Relaxed structures from a DFT study of interstitial Zn at the Al core of the 30° Shockley partial in AlSb (F-43m)

They can include metastable forms and reference structures, such as a clean host or a free molecule. Learned potentials proposed many of the starting structures, and made any amorphous part.

The defect in the perfect supercell (Al288Sb288Zn, charge +1, net moment 1 μB), relaxed in r2SCAN:
577
Lattice="22.7057 -21.4071 0 22.7057 21.4071 0 0 0 17.4789" pbc="T T T"
Sb 22.707 -18.73 0
Al 25.23 -17.841 0
Sb 17.662 -15.161 0
Sb 25.227 -15.166 0
Al 20.185 -14.271 0
Al 27.749 -14.278 0
Sb 12.615 -11.596 -0.001
Sb 20.183 -11.596 0
Sb 27.742 -11.602 0
Al 15.138 -10.704 0
Al 22.704 -10.705 0
Al 30.264 -10.723 0.001
Sb 15.138 -8.029 -0.001
Sb 22.702 -8.029 -0.001
Sb 30.213 -8.046 0.004
Al 32.72 -7.157 0.008
Al 10.094 -7.136 -0.001
Al 17.66 -7.137 0
Al 25.221 -7.134 -0.001
Sb 10.092 -4.461 -0.001
Sb 17.659 -4.462 0
Sb 25.223 -4.459 0
Sb 32.788 -4.455 -0.001
Sb 40.383 -4.446 0.015
Al 5.049 -3.568 -0.001
Al 12.615 -3.57 -0.001
Al 20.181 -3.569 -0.001
Al 27.741 -3.562 0.001
Al 35.315 -3.494 0.009
Sb 5.047 -0.892 -0.001
Sb 12.615 -0.894 -0.001
Sb 20.182 -0.894 -0.001
Sb 27.746 -0.888 0
Sb 42.892 -0.887 0
Sb 35.317 -0.832 0.004
Al 0.006 0.003 0
Al 7.57 -0.003 -0.001
Al 15.137 -0.004 -0.001
Al 22.702 0.001 -0.001
Al 30.265 0.008 0.001
Al 37.858 0.014 0.001
Sb 7.568 2.673 0
Sb 15.137 2.673 -0.001
Sb 22.705 2.676 -0.002
Sb 30.272 2.681 0
Sb 37.846 2.685 0
Al 10.091 3.56 0
Al 25.226 3.57 -0.001
Al 32.794 3.573 0
Al 40.371 3.572 0
Sb 10.088 6.238 0
Sb 25.229 6.245 -0.002
Sb 32.797 6.247 -0.001
Al 12.613 7.11 0.001
Al 27.751 7.137 -0.001
Al 35.32 7.137 0
Sb 12.606 9.791 0.013
Sb 27.753 9.812 -0.002
Al 30.276 10.705 -0.001
Sb 30.276 13.38 -0.001
Sb 25.231 16.948 -0.001
Al 20.207 17.849 0.001
Al 21.447 -17.839 2.185
Sb 21.444 -15.164 2.185
Sb 29.011 -15.166 2.185
Al 16.4 -14.27 2.185
Al 23.967 -14.273 2.185
Sb 16.399 -11.596 2.185
Sb 23.965 -11.598 2.185
Sb 31.528 -11.599 2.189
Al 11.354 -10.704 2.184
Al 18.921 -10.704 2.185
Al 26.485 -10.707 2.187
Sb 11.355 -8.028 2.184
Sb 18.921 -8.029 2.185
Sb 26.475 -8.03 2.188
Sb 34.052 -8.035 2.191
Al 36.606 -7.154 2.239
Al 13.877 -7.137 2.184
Al 21.442 -7.137 2.185
Al 28.988 -7.132 2.202
Sb 6.309 -4.46 2.184
Sb 13.876 -4.462 2.184
Sb 21.442 -4.461 2.184
Sb 29.006 -4.458 2.184
Sb 36.586 -4.452 2.192
Al 8.832 -3.569 2.184
Al 16.398 -3.57 2.184
Al 23.962 -3.566 2.185
Al 31.522 -3.558 2.207
Al 39.124 -3.554 2.194
Sb 1.263 -0.891 2.185
Sb 8.831 -0.893 2.184
Sb 16.398 -0.894 2.184
Sb 23.964 -0.891 2.184
Sb 31.532 -0.886 2.184
Sb 39.105 -0.884 2.189
Al 3.787 0 2.185
Al 11.354 -0.004 2.184
Al 18.92 -0.003 2.184
Al 26.484 0.004 2.185
Al 34.047 0.02 2.201
Al 41.634 0.004 2.187
Sb 3.785 2.675 2.185
Sb 11.353 2.673 2.185
Sb 18.922 2.673 2.183
Sb 26.488 2.678 2.184
Sb 34.056 2.689 2.188
Sb 41.628 2.678 2.186
Al 6.308 3.564 2.185
Al 13.877 3.56 2.186
Al 21.443 3.567 2.183
Al 29.01 3.572 2.185
Al 36.583 3.572 2.187
Sb 13.877 6.238 2.188
Sb 21.445 6.243 2.182
Sb 29.013 6.246 2.184
Sb 36.582 6.246 2.185
Al 8.829 7.127 2.187
Al 16.399 7.13 2.179
Al 23.968 7.136 2.183
Al 31.536 7.138 2.185
Sb 16.401 9.814 2.178
Sb 23.97 9.812 2.182
Sb 31.537 9.813 2.184
Al 11.346 10.679 2.193
Al 18.927 10.7 2.178
Al 26.493 10.704 2.183
Sb 18.92 13.378 2.177
Sb 26.493 13.38 2.182
Al 21.449 14.272 2.179
Al 29.016 14.272 2.183
Sb 21.45 16.947 2.188
Al 23.975 17.841 2.186
Sb 22.707 -18.731 4.37
Al 25.231 -17.84 4.37
Sb 17.661 -15.163 4.37
Sb 25.229 -15.164 4.37
Al 20.184 -14.272 4.37
Al 27.751 -14.274 4.371
Sb 12.615 -11.595 4.37
Sb 20.182 -11.597 4.37
Sb 27.748 -11.598 4.371
Al 15.138 -10.704 4.37
Al 22.704 -10.705 4.37
Al 30.268 -10.708 4.375
Sb 15.138 -8.029 4.37
Sb 22.701 -8.029 4.371
Sb 30.268 -8.031 4.372
Al 10.094 -7.136 4.369
Al 17.66 -7.137 4.37
Al 25.219 -7.134 4.375
Al 32.781 -7.125 4.391
Sb 10.092 -4.461 4.369
Sb 17.659 -4.462 4.37
Sb 25.226 -4.459 4.369
Sb 32.791 -4.455 4.38
Sb 40.37 -4.459 4.378
Al 5.05 -3.568 4.37
Al 12.615 -3.57 4.369
Al 20.181 -3.57 4.369
Al 27.745 -3.562 4.373
Al 35.305 -3.556 4.391
Sb 5.047 -0.892 4.37
Sb 12.615 -0.894 4.369
Sb 20.182 -0.895 4.368
Sb 27.747 -0.888 4.37
Sb 35.321 -0.885 4.372
Sb 42.892 -0.89 4.371
Al 0.005 0.002 4.37
Al 7.57 -0.002 4.37
Al 15.137 -0.004 4.37
Al 22.703 0 4.369
Al 30.268 0.005 4.373
Al 37.846 0.007 4.376
Sb 7.569 2.674 4.37
Sb 15.138 2.672 4.37
Sb 22.705 2.676 4.367
Sb 30.273 2.679 4.369
Sb 37.844 2.68 4.371
Al 10.092 3.562 4.37
Al 17.66 3.564 4.366
Al 25.227 3.569 4.369
Al 32.793 3.576 4.374
Al 40.368 3.57 4.371
Sb 10.091 6.24 4.371
Sb 17.661 6.242 4.364
Sb 25.229 6.245 4.367
Sb 32.796 6.249 4.371
Al 12.613 7.127 4.371
Al 20.184 7.134 4.366
Al 27.752 7.138 4.369
Al 35.321 7.138 4.37
Sb 12.614 9.808 4.377
Sb 20.184 9.811 4.365
Sb 27.754 9.813 4.367
Al 15.141 10.683 4.37
Al 22.709 10.703 4.366
Al 30.276 10.705 4.369
Sb 15.164 13.361 4.404
Sb 22.708 13.379 4.364
Sb 30.278 13.38 4.367
Al 17.681 14.275 4.37
Al 25.233 14.272 4.366
Sb 25.232 16.948 4.37
Al 20.191 17.844 4.371
Sb 18.922 2.671 6.549
Sb 21.445 6.242 6.55
Sb 23.97 9.811 6.55
Sb 26.496 13.38 6.549
Al 21.447 -17.838 6.555
Sb 21.445 -15.164 6.555
Sb 29.012 -15.165 6.555
Al 16.399 -14.271 6.555
Al 23.968 -14.272 6.555
Sb 16.399 -11.596 6.555
Sb 23.966 -11.597 6.555
Sb 31.534 -11.599 6.557
Al 11.354 -10.703 6.555
Al 18.922 -10.704 6.555
Al 26.486 -10.704 6.556
Sb 11.354 -8.028 6.554
Sb 18.921 -8.029 6.555
Sb 26.487 -8.028 6.555
Sb 34.058 -8.031 6.559
Al 13.876 -7.137 6.554
Al 21.442 -7.136 6.557
Al 29.007 -7.133 6.559
Al 36.576 -7.133 6.556
Sb 6.309 -4.459 6.554
Sb 13.876 -4.462 6.554
Sb 21.442 -4.461 6.554
Sb 29.007 -4.458 6.556
Sb 36.584 -4.459 6.559
Al 8.832 -3.569 6.554
Al 16.398 -3.57 6.554
Al 23.963 -3.566 6.554
Al 31.524 -3.559 6.564
Al 39.108 -3.562 6.561
Sb 1.264 -0.891 6.555
Sb 8.831 -0.893 6.554
Sb 16.398 -0.894 6.554
Sb 23.964 -0.891 6.554
Sb 31.533 -0.887 6.556
Sb 39.107 -0.889 6.557
Al 3.787 0 6.554
Al 11.354 -0.003 6.554
Al 18.921 -0.004 6.552
Al 26.485 0.004 6.555
Al 34.054 0.005 6.559
Al 41.631 0.004 6.556
Sb 3.785 2.676 6.555
Sb 11.353 2.673 6.555
Sb 26.488 2.679 6.554
Sb 34.059 2.679 6.555
Sb 41.629 2.677 6.555
Al 6.308 3.565 6.555
Al 13.876 3.563 6.555
Al 21.443 3.566 6.552
Al 29.01 3.572 6.554
Al 36.582 3.571 6.557
Sb 13.876 6.241 6.556
Sb 29.013 6.246 6.554
Sb 36.582 6.245 6.555
Al 8.829 7.131 6.556
Al 16.401 7.125 6.552
Al 23.968 7.136 6.551
Al 31.535 7.139 6.556
Sb 16.405 9.802 6.552
Sb 31.536 9.813 6.555
Al 11.348 10.698 6.56
Al 18.927 10.7 6.551
Al 26.493 10.705 6.552
Sb 18.933 13.377 6.552
Al 21.456 14.272 6.552
Al 29.018 14.272 6.552
Sb 21.447 16.948 6.556
Al 23.971 17.841 6.555
Sb 22.707 -18.731 8.74
Al 25.23 -17.84 8.739
Sb 17.661 -15.163 8.74
Sb 25.229 -15.164 8.74
Al 20.184 -14.272 8.74
Al 27.751 -14.274 8.74
Sb 12.615 -11.596 8.739
Sb 20.183 -11.597 8.74
Sb 27.749 -11.597 8.74
Al 15.137 -10.704 8.74
Al 22.705 -10.704 8.74
Al 30.27 -10.705 8.739
Sb 15.137 -8.029 8.739
Sb 22.706 -8.029 8.74
Sb 30.271 -8.029 8.741
Al 10.093 -7.136 8.739
Al 17.659 -7.137 8.739
Al 25.226 -7.135 8.74
Al 32.79 -7.134 8.744
Sb 10.092 -4.461 8.739
Sb 17.66 -4.461 8.739
Sb 25.224 -4.459 8.739
Sb 32.796 -4.459 8.74
Sb 40.367 -4.46 8.743
Al 5.048 -3.567 8.739
Al 12.615 -3.57 8.739
Al 20.181 -3.568 8.739
Al 27.742 -3.563 8.739
Al 35.315 -3.561 8.743
Sb 5.048 -0.891 8.739
Sb 12.614 -0.894 8.739
Sb 20.181 -0.892 8.738
Sb 27.748 -0.889 8.739
Sb 35.321 -0.889 8.74
Sb 42.891 -0.891 8.74
Al 0.004 0.001 8.739
Al 7.571 -0.001 8.739
Al 15.136 -0.003 8.739
Al 22.702 0.001 8.739
Al 30.267 0.009 8.739
Al 37.844 0.005 8.74
Sb 7.569 2.675 8.739
Sb 15.137 2.674 8.739
Sb 22.704 2.677 8.738
Sb 30.272 2.681 8.739
Sb 37.844 2.678 8.74
Al 10.092 3.564 8.739
Al 17.662 3.557 8.735
Al 25.226 3.57 8.738
Al 32.796 3.57 8.741
Al 40.368 3.57 8.74
Sb 10.092 6.242 8.74
Sb 17.666 6.23 8.731
Sb 25.228 6.246 8.738
Sb 32.797 6.244 8.74
Al 12.614 7.132 8.74
Al 20.186 7.131 8.735
Al 27.75 7.138 8.738
Al 35.32 7.136 8.74
Sb 12.614 9.811 8.743
Sb 20.19 9.807 8.733
Sb 27.752 9.813 8.738
Al 15.139 10.696 8.732
Al 22.713 10.702 8.735
Al 30.275 10.706 8.739
Sb 15.147 13.373 8.716
Sb 22.722 13.378 8.73
Sb 30.275 13.381 8.739
Al 17.669 14.272 8.732
Al 25.241 14.273 8.735
Sb 25.231 16.948 8.739
Al 20.187 17.841 8.74
Al 21.447 -17.839 10.924
Sb 21.445 -15.164 10.924
Sb 29.013 -15.164 10.924
Al 16.399 -14.272 10.924
Al 23.968 -14.272 10.924
Sb 16.398 -11.597 10.924
Sb 23.967 -11.597 10.925
Sb 31.534 -11.598 10.922
Al 11.353 -10.703 10.924
Al 18.921 -10.705 10.924
Al 26.488 -10.704 10.924
Sb 11.353 -8.028 10.924
Sb 18.92 -8.03 10.924
Sb 26.489 -8.028 10.926
Sb 34.062 -8.027 10.928
Al 13.876 -7.137 10.924
Al 21.441 -7.136 10.923
Al 29.009 -7.134 10.924
Al 36.586 -7.139 10.884
Sb 6.308 -4.459 10.924
Sb 13.876 -4.461 10.924
Sb 21.442 -4.461 10.924
Sb 29.005 -4.459 10.922
Sb 36.583 -4.464 10.927
Al 8.832 -3.569 10.924
Al 16.398 -3.57 10.924
Al 23.962 -3.566 10.924
Al 31.519 -3.556 10.909
Al 39.105 -3.563 10.925
Sb 1.264 -0.891 10.924
Sb 8.831 -0.893 10.924
Sb 16.398 -0.894 10.924
Sb 23.964 -0.891 10.923
Sb 31.532 -0.884 10.923
Sb 39.107 -0.89 10.923
Al 3.787 0 10.924
Al 11.354 -0.003 10.924
Al 18.92 -0.002 10.924
Al 26.485 0.004 10.923
Al 34.056 0.002 10.924
Al 41.632 0.002 10.923
Sb 3.786 2.676 10.924
Sb 11.353 2.674 10.924
Sb 18.921 2.674 10.924
Sb 26.488 2.679 10.923
Sb 34.059 2.676 10.926
Sb 41.629 2.676 10.924
Al 6.309 3.566 10.924
Al 13.875 3.565 10.924
Al 21.443 3.568 10.923
Al 29.009 3.572 10.924
Al 36.582 3.569 10.925
Sb 13.876 6.243 10.924
Sb 21.444 6.244 10.922
Sb 29.012 6.247 10.923
Sb 36.582 6.243 10.925
Al 8.829 7.131 10.924
Al 16.405 7.116 10.913
Al 23.967 7.136 10.923
Al 31.535 7.139 10.923
Sb 16.413 9.787 10.901
Sb 23.968 9.812 10.923
Sb 31.536 9.813 10.923
Al 11.348 10.702 10.926
Al 18.93 10.699 10.916
Al 26.492 10.705 10.923
Sb 18.951 13.375 10.901
Sb 26.493 13.38 10.924
Al 21.467 14.272 10.912
Al 29.016 14.272 10.924
Sb 21.446 16.947 10.924
Al 23.97 17.841 10.924
Sb 15.209 13.328 12.987
Sb 22.707 -18.731 13.109
Al 25.231 -17.84 13.109
Sb 17.66 -15.165 13.109
Sb 25.23 -15.164 13.109
Al 20.183 -14.273 13.109
Al 27.752 -14.273 13.108
Sb 12.615 -11.595 13.108
Sb 20.182 -11.598 13.109
Sb 27.751 -11.596 13.109
Al 15.137 -10.704 13.109
Al 22.703 -10.705 13.108
Al 30.272 -10.707 13.104
Sb 15.137 -8.029 13.109
Sb 22.701 -8.03 13.108
Sb 30.275 -8.03 13.112
Al 10.093 -7.136 13.109
Al 17.659 -7.137 13.109
Al 25.22 -7.135 13.105
Al 32.784 -7.107 13.091
Sb 10.092 -4.461 13.109
Sb 17.659 -4.461 13.109
Sb 25.224 -4.459 13.109
Sb 40.364 -4.464 13.109
Sb 32.775 -4.445 13.102
Al 5.049 -3.567 13.108
Al 12.615 -3.57 13.109
Al 20.181 -3.569 13.108
Al 27.743 -3.562 13.105
Al 35.289 -3.567 13.091
Sb 5.047 -0.892 13.109
Sb 12.615 -0.894 13.109
Sb 20.182 -0.894 13.108
Sb 27.747 -0.888 13.108
Sb 35.322 -0.894 13.112
Sb 42.891 -0.892 13.108
Al 0.004 0.001 13.109
Al 7.57 -0.002 13.109
Al 15.137 -0.003 13.108
Al 22.702 0.001 13.108
Al 30.266 0.006 13.106
Al 37.846 0.001 13.106
Sb 7.57 2.675 13.108
Sb 15.138 2.674 13.108
Sb 22.704 2.676 13.108
Sb 30.272 2.68 13.109
Sb 37.843 2.674 13.11
Al 10.092 3.564 13.109
Al 17.66 3.565 13.109
Al 25.226 3.57 13.108
Al 32.793 3.575 13.106
Al 40.367 3.567 13.109
Sb 10.092 6.242 13.108
Sb 17.661 6.243 13.108
Sb 25.229 6.245 13.107
Sb 32.796 6.248 13.108
Al 12.613 7.132 13.11
Al 20.184 7.135 13.107
Al 27.751 7.138 13.108
Al 35.32 7.137 13.108
Sb 12.617 9.815 13.109
Sb 20.183 9.812 13.107
Sb 27.753 9.813 13.108
Al 15.153 10.669 13.08
Al 22.708 10.703 13.107
Al 30.276 10.705 13.108
Sb 22.708 13.379 13.107
Sb 30.276 13.38 13.108
Al 17.698 14.268 13.079
Al 25.232 14.272 13.109
Sb 25.231 16.947 13.108
Al 20.186 17.842 13.11
Zn 36.716 -7.235 15.059
Al 21.445 -17.841 15.293
Sb 21.444 -15.166 15.293
Sb 29.014 -15.163 15.293
Al 16.4 -14.271 15.293
Al 23.966 -14.274 15.293
Sb 16.399 -11.596 15.293
Sb 23.964 -11.598 15.293
Sb 31.535 -11.592 15.292
Al 11.354 -10.703 15.293
Al 18.921 -10.705 15.294
Al 26.485 -10.707 15.292
Sb 11.354 -8.028 15.293
Sb 18.92 -8.029 15.293
Sb 26.478 -8.03 15.291
Sb 34.06 -8.032 15.284
Al 13.877 -7.137 15.294
Al 21.441 -7.136 15.293
Al 28.993 -7.132 15.282
Sb 6.309 -4.46 15.293
Sb 13.876 -4.461 15.293
Sb 21.442 -4.461 15.293
Sb 29.002 -4.458 15.295
Sb 36.585 -4.466 15.285
Al 8.832 -3.569 15.293
Al 16.398 -3.57 15.294
Al 23.962 -3.566 15.293
Al 31.515 -3.554 15.282
Al 39.135 -3.571 15.31
Sb 1.264 -0.891 15.293
Sb 8.831 -0.893 15.293
Sb 16.398 -0.894 15.293
Sb 23.964 -0.891 15.293
Sb 31.53 -0.884 15.296
Sb 39.101 -0.897 15.293
Al 3.788 0.001 15.293
Al 11.354 -0.003 15.293
Al 18.92 -0.003 15.293
Al 26.484 0.004 15.293
Al 34.048 0.015 15.282
Al 41.631 -0.002 15.293
Sb 3.786 2.677 15.293
Sb 11.353 2.673 15.293
Sb 18.921 2.674 15.293
Sb 26.488 2.678 15.293
Sb 34.056 2.686 15.291
Sb 41.627 2.673 15.294
Al 6.31 3.566 15.293
Al 13.876 3.561 15.293
Al 21.443 3.567 15.292
Al 29.009 3.572 15.293
Al 36.583 3.571 15.293
Sb 13.877 6.24 15.291
Sb 21.445 6.243 15.291
Sb 29.012 6.246 15.293
Sb 36.582 6.245 15.293
Al 8.832 7.132 15.293
Al 16.399 7.132 15.293
Al 23.968 7.136 15.292
Al 31.535 7.138 15.293
Sb 16.398 9.814 15.288
Sb 23.969 9.812 15.291
Sb 31.536 9.813 15.293
Al 11.362 10.673 15.309
Al 18.925 10.701 15.294
Al 26.492 10.704 15.293
Sb 18.919 13.379 15.288
Sb 26.493 13.38 15.293
Al 21.448 14.272 15.293
Al 29.016 14.272 15.293
Sb 21.448 16.947 15.291
Al 23.974 17.841 15.293
Al 35.508 -6.385 17.133
Al 17.66 3.563 17.477
Sb 17.662 6.241 17.475
Al 20.185 7.132 17.476
Sb 20.187 9.809 17.475
Al 15.119 10.674 17.473
Al 22.711 10.703 17.476
Sb 15.141 13.376 17.462
Sb 22.709 13.379 17.475
Al 17.681 14.299 17.472
Al 25.233 14.272 17.477
